Computed values

Within r²SCAN+rVV10, C10H10O12Zn2 in P21/c is found to have an electron mass 7° off the a-axis of 1.3 m_e, an electron effective mass along b of 3.8 m_e and an electron effective mass at 7° from the normal to the ab plane of 8.5 m_e. Sr3Si8P14 in P21/c was studied in r²SCAN, where its me* (6° from [001]) equals 0.50 m_e, its electron effective mass along b equals 1.6 m_e and its electron effective mass at 6° from the normal to the bc plane equals 2.4 m_e.